{"compound": "monoclinic Sc₁₀SbAs₇Se₂", "space_group": "Pm, No. 6", "method": "r²SCAN", "ΔEf [eV/atom]": -1.64}
{"compound": "trigonal RbSnInCl₆", "space_group": "P312, No. 149", "system": "(11-20) face, d_slab = 7.0 Å", "method": "optB88-vdW", "electron affinity (EA) [eV]": 3.48}